DFT results

At the ωB97X-D3(BJ) level, the homogeneous gas reaction in which BBr(CH3)2 and Al(CH3)3 swap ligands to yield B(CH3)3 and Al(CH3)2Br shows a reaction entropy at 298 K and 1 bar of -6.6 J/(mol K) and a zero-point contribution to the reaction enthalpy of 4.1 kJ/mol.
At the ωB97X-D3(BJ) level, the gas-phase reaction of the rhodium amidinate complex Rh(Me-amd)(CO)2 with atomic fluorine to form Rh(CH3NC(CH3)NCH2)(CO)2 and HF (Me-amd: N,N'-dimethylacetamidinate) shows a reaction entropy at 298 K and 1 bar of 8.7 J/(mol K) and a zero-point contribution to the reaction enthalpy of -8.1 kJ/mol.
At the ωB97X-D3(BJ) level, the gas-phase protolysis Rh(EtCp)(chd) + HBr → Rh(chd)Br + EtCpH (EtCpH: 1-ethylcyclopentadiene, chd: 1,3-cyclohexadiene) shows a reaction entropy at 298 K and 1 bar of 53.1 J/(mol K) and a zero-point contribution to the reaction enthalpy of 8.8 kJ/mol.
According to ωB97X-D3(BJ), the gas-phase formation of Nb(SiCl3)Cl4 and SiCl4 from NbCl5 and Si2Cl6 by silylation has a reaction entropy at 298 K and 1 bar of -3.1 J/(mol K) and a zero-point contribution to the reaction enthalpy of 0.7 kJ/mol.
At the ωB97X-D3(BJ) level, the gas-phase ligand exchange Ir(hfac)(CO)2 + SiH3N(CH3)2 → Ir(N(CH3)2)(CO)2 + SiH3OC(CF3)(CHC(CF3)(O)) (hfac: hexafluoroacetylacetonate) shows a reaction entropy at 298 K and 1 bar of 18.0 J/(mol K) and a zero-point contribution to the reaction enthalpy of -0.3 kJ/mol.
At the ωB97X-D3(BJ) level, the gas-phase ligand exchange Cu(acac)2 + SiCl4 → Cu(acac)Cl + SiCl3OC(CH3)(CHC(CH3)(O)) (acac: acetylacetonate) shows a reaction entropy at 298 K and 1 bar of 29.5 J/(mol K) and a zero-point contribution to the reaction enthalpy of 1.2 kJ/mol.
At the ωB97X-D3(BJ) level, the homogeneous gas reaction in which Co(CH2CHCH2)(CO)3 and SiCl4 swap ligands to yield CoCl(CO)3 and SiCl3CH2CHCH2 shows a reaction entropy at 298 K and 1 bar of 71.0 J/(mol K) and a zero-point contribution to the reaction enthalpy of -9.9 kJ/mol.
According to ωB97X-D3(BJ), the gas-phase oxidative addition RuCl2(CO)2 + HI → RuHCl2I(CO)2 has a reaction entropy at 298 K and 1 bar of -144.8 J/(mol K) and a zero-point contribution to the reaction enthalpy of 8.8 kJ/mol.
According to ωB97X-D3(BJ), AlHCl2 + H2 → AlH2Cl + HCl (gas-phase protonolysis) has a reaction entropy at 298 K and 1 bar of 20.9 J/(mol K) and a zero-point contribution to the reaction enthalpy of 3.5 kJ/mol.
According to ωB97X-D3(BJ), the gas-phase protolysis W(CH3)6 + HBr → W(CH3)5Br + CH4 has a reaction entropy at 298 K and 1 bar of -4.8 J/(mol K) and a zero-point contribution to the reaction enthalpy of 11.7 kJ/mol.
According to ωB97X-D3(BJ), the gas-phase protolysis SiH3N(CH3)2 + (CH3)2NNH2 → SiH2(N(CH3)2)(NHN(CH3)2) + H2 has a reaction entropy at 298 K and 1 bar of -61.8 J/(mol K) and a zero-point contribution to the reaction enthalpy of -19.0 kJ/mol.
At the ωB97X-D3(BJ) level, the gas-phase oxidative addition Rh(hfac)(CO) + N2H4 → Rh(hfac)(NH2)2(CO) (hfac: hexafluoroacetylacetonate) shows a reaction entropy at 298 K and 1 bar of -170.4 J/(mol K) and a zero-point contribution to the reaction enthalpy of 0.2 kJ/mol.
At the ωB97X-D3(BJ) level, the insertion reaction IrH(PF3)4 + SiH2 → Ir(SiH3)(PF3)4 in the gas phase shows a reaction entropy at 298 K and 1 bar of -184.1 J/(mol K) and a zero-point contribution to the reaction enthalpy of 18.8 kJ/mol.
According to ωB97X-D3(BJ), TiH3Br + H2 → TiH4 + HBr (gas-phase protonolysis) has a reaction entropy at 298 K and 1 bar of 8.7 J/(mol K) and a zero-point contribution to the reaction enthalpy of 0.2 kJ/mol.
According to ωB97X-D3(BJ), the homogeneous gas reaction in which WF6 and Ga(CH3)3 swap ligands to yield W(CH3)F5 and Ga(CH3)2F has a reaction entropy at 298 K and 1 bar of 34.0 J/(mol K) and a zero-point contribution to the reaction enthalpy of 1.3 kJ/mol.
According to ωB97X-D3(BJ), the homogeneous gas reaction in which TaHCl4 and SiH4 swap ligands to yield TaH2Cl3 and SiH3Cl has a reaction entropy at 298 K and 1 bar of 17.0 J/(mol K) and a zero-point contribution to the reaction enthalpy of 2.8 kJ/mol.
According to ωB97X-D3(BJ), the gas-phase ligand exchange B(CH3)3 + Si(CH3)3(N(CH3)2) → B(CH3)2(N(CH3)2) + Si(CH3)4 has a reaction entropy at 298 K and 1 bar of -24.2 J/(mol K) and a zero-point contribution to the reaction enthalpy of 6.8 kJ/mol.
According to ωB97X-D3(BJ), the gas-phase silylation Hf(N(CH3)2)3Cp + SiH4 → Hf(N(CH3)2)3(SiH3) + CpH has a reaction entropy at 298 K and 1 bar of 44.0 J/(mol K) and a zero-point contribution to the reaction enthalpy of 3.5 kJ/mol.
At the ωB97X-D3(BJ) level, gas-phase abstraction from GeCl2 by SiCl3 to form GeCl and SiCl4 shows a reaction entropy at 298 K and 1 bar of -38.0 J/(mol K) and a zero-point contribution to the reaction enthalpy of 2.8 kJ/mol.
At the ωB97X-D3(BJ) level, YCl3 + HI → YCl2I + HCl (gas-phase protonolysis) shows a reaction entropy at 298 K and 1 bar of 5.4 J/(mol K) and a zero-point contribution to the reaction enthalpy of 2.6 kJ/mol.
According to ωB97X-D3(BJ), the gas-phase reaction Hf(CH3O)(MeCp)2(CH3) + SiH3OSiOSiH3 → Hf(Si(CH3)(OSiH3)2)(CH3O)(MeCp)2 (second reactant: a molecular model of a twofold Si, which is a silylene; surface modeled: silica) has a reaction entropy at 298 K and 1 bar of -201.5 J/(mol K) and a zero-point contribution to the reaction enthalpy of 9.9 kJ/mol.
According to ωB97X-D3(BJ), the insertion reaction RuCl4 + SiCl2 → Ru(SiCl3)Cl3 in the gas phase (remark: a ground state's spin is unsure) has a reaction entropy at 298 K and 1 bar of -178.7 J/(mol K) and a zero-point contribution to the reaction enthalpy of 7.7 kJ/mol.
According to ωB97X-D3(BJ), the formation of Pt(C2H5)I(PF3)3 from Pt(PF3)3 and CH3CH2I by gas-phase oxidative addition (remark: the path may end in a higher isomer of the product) has a reaction entropy at 298 K and 1 bar of -189.4 J/(mol K) and a zero-point contribution to the reaction enthalpy of 5.5 kJ/mol.
At the ωB97X-D3(BJ) level, the reaction of Ni(tmeda)Cl2 with Cl in the gas phase to form Ni(CH3N(CH2)CH2CH2N(CH3)CH3)Cl2 + HCl (tmeda: tetramethylethylenediamine) (remark: spin-contaminated) shows a reaction entropy at 298 K and 1 bar of 22.1 J/(mol K) and a zero-point contribution to the reaction enthalpy of -15.1 kJ/mol.